Within LAK on r2SCAN geometries, an O atom (bonded to 1 Ga and 3 Zn at 1.89 to 2.04 Å) in a-InGaZnO4 (cooling rate 270 K/ps) (defect-free, melt-quenched sample 4) (remark: such values missed their lab check; a learned potential made the glass) is found to have a C_Q(¹⁷O) of -2.00 MHz.

the fourth transition state in the aqueous cleavage of the Si-N bond of Si(NHSiH3)(NH2)2-NHSiH3 (a cluster model of silicon nitride) by water (helped by H3PO4) (3 further explicit waters, etchant at 1 mol/L, associative path; at this point: H transfer) was studied in ωB97M-V/SMD//B3LYP-D4, where its Wiberg index of the scissile Si–N bond to the leaving group equals 0.62, its intrinsic atomic orbital partial charge on the central silicon atom equals 1.74 e and its net atomic charge of the leaving N from IAO population analysis equals -1.07 e.

the reaction Mo(CH2CHCH2)Cp(CO)2* + O* → MoCp(CO)2* + CH2CH(CH2)O* on Mo(110) was studied in r2SCAN+rVV10//rev-vdW-DF2 (remark: this method puts whole depositions too far uphill), where its reaction energy with each species adsorbed separately equals 0.54 eV.

Within LC-ωPBE-D3(BJ)/SMD//B3LYP-D4, the aqueous cleavage of the Si-O bond of Si(CH3)(OH)2-OSiH3 (a cluster model of a low-k organosilicate) by HF with H3O⁺ (3 further explicit waters, etchant at 1 mol/L, its parts already together, associative path) (remark: this method missed its lab check; in ωB97M-V/SMD it lies below a neighboring minimum, so is no barrier from that side) is found to have a relative Gibbs energy of TS3 (Si-O scission and H transfer, 25 °C, separated reactants = 0) of 44.7 kJ mol⁻¹.

Within PBE0-D3(BJ)//ωB97X-D3(BJ), the gas-phase dissociative ionization e⁻ + InMe2(NH3) → InMe2⁺ + NH3 + 2 e⁻ (remark: not checked against measurements) is found to have a thermodynamic threshold (T = 0 K) of 6.30 eV.

the breakup of surface-bound Al(CH3CH(CH2)CH3)I into AlI and CH3CH(CH2)CH3 adsorbates on aluminum-terminated gamma-TiAl(110) was studied in rev-vdW-DF2 (remark: this method missed its lab check), where its activation barrier relative to the adsorbed reactant equals 0.45 eV.

The etch step F2(g) → F (on a further Si and a further Si) + F (on its neighbour Si), with the surface's Si-Si parted (the first reaction of F2 near the Si-Si dimer bond of (*Ge)(*Si)(*SiF)SiF; Ge in place of one of the site's Si neighbours) on F-terminated Si(100)-(2×1), one F per dimer atom (simulation cell with a 1.18 nm² cross-section parallel to the surface) was studied in r2SCAN+rVV10, where its ΔZPE_ads (before reaction) equals 0.03 eV and its ΔZPE of reaction (separated reactants → product) equals 0.05 eV.

Within HSE06 ΔSCF on r2SCAN+rVV10 geometries, a C atom (in C5H7O2; bonded to O and 2 C; one of 2 alike) of reacted acetylacetone (enol) (split into C5H7O2 (on Hf) and H (on O)) on bare m-HfO2(-111) surface (adsorbed at an areal density of 0.76/nm²) (remark: its lab check passed, but had no case like this; other products may be lower; less sure, as electrons probably drifted into a level that the hole pulls down) is found to have a C 1s core-electron binding energy (CEBE) from the adsorbate-free substrate's vacuum level on a scale anchored to one measured line of 292.52 eV.

the gas-phase reaction AsI2 → AsI + I was studied in PBE0-D3(BJ), where its BDE_298 equals 199.9 kJ mol⁻¹ and its entropy of reaction at 298 K and 1 bar equals 110 J/(mol K).

Within r2SCAN+rVV10, an unsupported ultrathin film of rutile-phase GeO2 (P42/mnm) consisting of 4 cation planes parallel to (110) (nothing adsorbed on either face) (remark: not checked against measurements) is found to have a mean interplanar spacing of cation planes 1 and 2 over both film surfaces, indexed from each surface inwards of 3.139 angstrom and a mean interplanar spacing of cation planes 2 and 3 over both film surfaces, indexed from each surface inwards of 3.136 angstrom.

Within optB88-vdW//r2SCAN+rVV10, the reaction O-H* + MoCp2H2 → O-MoH(C5H5)2* + H2 (MoCp2H2 = bis(cyclopentadienyl)dihydridomolybdenum) on amorphous SiO2 surface bearing 4.1 OH groups per nm² (cell footprint 1.45 nm²) (remark: r2SCAN+rVV10 missed its lab check on barriers; a higher saddle may lie on the way; one patch of a glass that a learned potential made; the adsorbed and transition states count from slightly different forms of the surface; the reference surface relaxed to a lower form; the slab has a lower form; the surface rearranged as it relaxed) is found to have a transition-state energy relative to the adsorbed state of 1.24 eV.

The reaction aniline → NHPh* + H* (by N-H scission, opening one of the surface's Si-N bonds) on amorphous Si3N4 with 4.3 F and 4.3 NH per nm² (1.16 nm² cell, gas at 10 Pa) was studied in transition-state theory on rev-vdW-DF2//r2SCAN+rVV10 (remark: this method missed its lab check on sticking probabilities; its edge-sharing tetrahedra may be unusually reactive; one patch of a glass that a learned potential made; the product can fall back, so it assumes a further step that takes 1 s; the slab has a lower form), where its log10 of the net rate per site in s⁻¹ at 150 °C, for this reaction in the absence of competing ones equals -5.1, its log10 of the net rate per site in s⁻¹ at 250 °C, for this reaction in the absence of competing ones equals -4.6, its log10 of the net rate per site in s⁻¹ at 350 °C, for this reaction in the absence of competing ones equals -5.7 and its log10 of the net rate per site in s⁻¹ at 450 °C, for this reaction in the absence of competing ones equals -6.8.

O interstitial at the coincidence-site-lattice interface between tetragonal WSi2(110) and Ti-terminated TiN(111) (one solute atom per 0.71 nm², with TiN strained 1.2% and 0.4% to fit a 4:9 surface-cell match at 0.2° rotation) was studied in r2SCAN (remark: not checked against measurements; an idealized interface, with no sites tried inside the TiN; the conductor would break within itself first), where its E_seg,FS (interstitial site in bulk WSi2, solute on the TiN fracture surface, negative if favourable) equals -7.12 eV.

the elementary step CH3CHO* → CH3CO* + H* on the Ni-terminated (100) surface of δ-Ni2Si (axes b < a < c) was studied in harmonic transition-state theory on optB88-vdW//rev-vdW-DF2 (remark: the same calculation in rev-vdW-DF2 missed its lab check on barriers), where its log₁₀ of the forward rate constant k_f (s⁻¹) at 200 °C equals 10.6, its log₁₀ of the forward rate constant k_f (s⁻¹) at 300 °C equals 10.9, its log₁₀ of the forward rate constant k_f (s⁻¹) at 400 °C equals 11.1, its log10(k_rev/s⁻¹) at 300 °C, per site at unit coverages equals 9.1 and its log10 of the reaction probability per incident gas molecule at 300 °C equals 0.0.

Within r2SCAN, a Zn atom (neighbours O at 1.89, 1.93, 1.95 and 2.08 Å; nearest metal Zn at 3.10 Å; 2.47 Å from the defect) at interstitial H (charge +1; as a hydroxyl; nearest metals Zn at 2.5 Å, Zn at 2.6 Å, Ga at 2.7 Å, In at 2.7 Å and In at 2.9 Å) in amorphous InGaZnO_x (In/Ga/Zn molar ratio 2/2/1) (remark: not checked against measurements; a learned potential made the glass; without the cell's charged background, about 0.2 eV higher per unit of positive charge; with the core hole its sign may differ) is found to have a ΔE_B(Zn 1s, initial state) with respect to the pristine-film Zn average of -0.21 eV and an initial-state ΔBE(Zn 1s) vs. the same atom without the defect of 0.52 eV.

the fcc Cu(111) / Os2Al3-type Os2Al3(110) junction (listed from the bottom up, matched at 12:2 surface cells, strained by up to 2.3%, each crystal's close-packed rows turned from the last one's by 12°) was studied in r2SCAN (remark: an idealized interface), where its electrons lost per unit area by the lower Cu (Bader analysis, negative if gained) equals -2.5 e/nm² and its net Bader charge per unit area on the top Os2Al3 equals 2.5 e/nm².

CH3N* → CH2N* + H* on Ru(10-11) was studied in harmonic transition-state theory on optB88-vdW//rev-vdW-DF2 (remark: the same calculation in rev-vdW-DF2 missed its lab check on barriers), where its log₁₀ of the forward rate constant k_f (s⁻¹) at 200 °C equals 5.6, its log₁₀ of the forward rate constant k_f (s⁻¹) at 300 °C equals 6.8, its log₁₀ of the forward rate constant k_f (s⁻¹) at 400 °C equals 7.7 and its log10(k_rev/s⁻¹) at 300 °C, per site at unit coverages equals 6.9.

the aqueous cleavage of the Si-O bond of Si(OH)2-O in the ring Si(OH)2O(Si(OH)2O)3 (a cluster model of SiO2) by H3PO4 (explicit solvation by 3 further H2O, 1 mol dm⁻³ etchant, by an associative mechanism) was studied in r2SCAN-D4/SMD//B3LYP-D4 (remark: this method missed its lab check; the change with temperature is unreliable), where its log10 of the Eyring rate constant per bond (s⁻¹) at 80 °C and 1 M etchant equals 2.6 and its log10 of the Eyring rate constant per bond (s⁻¹) at 160 °C and 1 M etchant equals 3.3.

Within scalar-relativistic CCSD(T), a neutral N atom interacting with a neutral Os atom in vacuum (lowest-energy electronic solution found, vs. two non-interacting atoms) (remark: not checked against measurements) is found to have an E_int at R = 0.2 Å of 8344.8 eV, an E_int at R = 0.3 Å of 3333.6 eV, an E_int at R = 0.35 Å of 2232.5 eV, an E_int at R = 0.4 Å of 1538.2 eV, an E_int at R = 0.45 Å of 1092.1 eV and an E_int at R = 0.5 Å of 794.2 eV.

Within ωB97M-V//ωB97X-D3(BJ), the gas-phase dissociative ionization e⁻ + MoMe2 → MoMe⁺ + CH3 + 2 e⁻ (remark: not checked against measurements) is found to have a thermodynamic threshold (T = 0 K) of 9.51 eV.

Within ωB97X-D3(BJ), gaseous C2F5 (name: pentafluoroethyl radical) is found to have a zero-point energy E_ZP of 0.675 eV, a lowest harmonic vibrational wavenumber of 72 cm-1 and a largest harmonic wavenumber of 1428 cm-1.

Within r2SCAN, a Zn atom (bonded to 4 O; to 5 O without the defect; 3.78 Å from the defect) at interstitial H (charge -1; as a hydroxyl; nearest metals Zn at 2.5 Å, In at 2.7 Å, Ga at 2.7 Å, Ga at 2.9 Å and Ga at 3.0 Å) in amorphous InGaZnO_x (In/Ga/Zn molar ratio 2/1/2) (remark: not checked against measurements; a learned potential made the glass; it may ionize in a larger cell; metals trap two of the electrons, and in HSE06 such forms are almost never as stable as charge +1; includes a lasting rearrangement of the glass; without the cell's charged background, about 0.2 eV higher per unit of positive charge; with the core hole its sign may differ) is found to have a ΔE_B(Zn 1s, initial state) with respect to the pristine-film Zn average of -0.21 eV and an initial-state ΔBE(Zn 1s) vs. the same atom without the defect of -0.08 eV.

Within LAK on r2SCAN geometries, a Zn atom (bonded to 4 O; 3.57 Å from the defect) at an O vacancy (charge +2; the missing O was bonded to 2 In and 2 Zn; nearest metals Zn at 1.9 Å, In at 2.2 Å, In at 2.3 Å, Zn at 2.5 Å and In at 3.6 Å) in amorphous InGaZnO_x (In/Ga/Zn molar ratio 3/1/2) (remark: such values missed their lab check; a learned potential made the glass) is found to have a ⁶⁷Zn quadrupole coupling constant (C_Q) of -18.9 MHz.

Within PBE0-D3(BJ), gaseous GaMe2(NHiPr) is found to have a Ga-C internuclear separation (center-ligand) of 1.954 angstrom, a Ga-N internuclear separation (center-ligand) of 1.818 angstrom, a q_IAO of the central Ga of 0.91 e and a central-atom Ga charge from Bader charge analysis of 1.41 e.